r2SCAN predicts that Rh5Cd2SiB2 (Pmmm) has a ρ of 9.95 g/cm³, a decomposition energy (negative if stable) of 40 meV/atom, an E_coh of 5.09 eV per atom and a density of states at the Fermi level of 0.34 per eV per atom.
r²SCAN+rVV10 predicts that Ti₁₂GeW₂O₃₂ (#5) has a ρ of 5.17 g/cm³, a decomposition energy (negative if stable) of 33 meV/atom and an E_coh of 6.71 eV per atom.
r²SCAN+rVV10 gives LaHI₂ (#194) a ρ of 5.44 g/cm³, a decomposition energy (negative if stable) of -69 meV/atom and an E_coh of 3.88 eV per atom.
r²SCAN+rVV10 predicts that SrAu (Cmcm) has a ρ of 8.19 g/cm³, a decomposition energy (negative if stable) of -35 meV/atom, an E_coh of 3.66 eV per atom and a density of states at the Fermi level of 0.61 per eV per atom.